| Formula | Space group | Theory | Remark | net magnetization [μB/atom] |
|---|---|---|---|---|
| KCuU2V2O12 | P21/c | r2SCAN | - | 0.0 |
| molybdenum dinitride | Fd3̄m, cubic | r2SCAN+rVV10 | - | 0.0 |
| La₂Cs₂GeTe₂ | R3̄m, rhombohedral | vdW-DF-cx | - | 0.1 |
| Ag22Cu8TiTa8MoTe36Se4 | P-4 | r2SCAN+rVV10 | - | 0.0 |
| ThPd₄LaS₈ | I4̄, tetragonal | r2SCAN+rVV10 | - | 0.0 |
| WY₆O₁₂ | R3̄, rhombohedral | r2SCAN | - | 0.0 |
| OsRuS₄ | P2₁/c, monoclinic | r2SCAN+rVV10 | - | 0.0 |
| Na₆CrO₈ | P2₁/m, monoclinic | r2SCAN | - | 0.0 |
| Cu₆NiCo₈ | P3̄m1, trigonal | r2SCAN | the magnetic order is undecided | 1.0 |
| ZnGd₃O | Pm3̄m, cubic | r2SCAN+rVV10 | - | 0.0 |
| K2Se3S22 | C2 | r2SCAN+rVV10 | - | 0.0 |
| YBi(BO3)2 | Pmn21 | r2SCAN | - | 0.0 |
| Mg2AuScO4 | P-3m1 | HSEsol | - | 0.0 |
| LaKSe₂ | R3̄m, rhombohedral | r2SCAN+rVV10 | - | 0.0 |
| periclase (magnesium oxide) | - | HSE06 | - | 0.0 |
| BaTa2O6 | Pbam | r2SCAN | - | 0.0 |
| ZnMgSi₂P₄ | I4̄, tetragonal | HSE06 | - | 0.0 |
| InAlN2 | Pmc21 | r2SCAN+rVV10 | - | 0.0 |
| Sn₃Ir | Cmce, orthorhombic | r2SCAN | - | 0.0 |
| SnBaGe | P3m1, trigonal | r2SCAN | - | 0.0 |
| Dy2O2(O2) | P-3m1 | r2SCAN | 4f moments left out | 0.0 |
| Pt₃SrO₆ | Immm, orthorhombic | r2SCAN | - | 0.0 |
| Sr₄KP₂I₃ | Immm, orthorhombic | r2SCAN | - | 0.0 |
| PdBiSe | P2₁3, cubic | r2SCAN | - | 0.0 |
| La₇O₁₆ | C2/m, monoclinic | r2SCAN | the magnetic order is undecided | 0.0 |
| sillimanite (Al₂SiO₅) | - | HSE06 | - | 0.0 |
| BaSc8SnSb4Te5 | P2/m | r2SCAN | - | 0.0 |
| FeW₄N₇₀F | P1, triclinic | r2SCAN+rVV10 | the magnetic order is undecided | 0.1 |
| mercury(II) molybdate | C2/c, monoclinic | r2SCAN | - | 0.0 |
| BeZn₃Te₄ | P6₃mc, hexagonal | r2SCAN+rVV10 | - | 0.0 |
| ordered Hf₀.₅Zr₀.₅Ag | P4mm, tetragonal | r2SCAN | - | 0.0 |
| MoSnO₄ | Pnma, orthorhombic | r2SCAN | - | 0.0 |